DFT results

DFT-r2SCAN predicts that W3V2Nb in C2/m, monoclinic has an average Bader volume per Nb atom of 15.6 Å³, an average Bader volume per V atom of 11.9 Å³ and an average Bader volume per W atom of 17.5 Å³.
DFT-r2SCAN predicts that Ba3Si2N4 in Imma, orthorhombic has a free-carrier plasma energy without interband screening of 1.99 eV, a lowest of the three principal unscreened plasma energies of 0.69 eV, a lowest plasmon energy ħω_pl of 1.68 eV, a transparency window width above the plasmon energy of 0.00 eV, an αs (opaque sample) of 72 % and a light transmittance τv of a 10 nm layer of 82 %.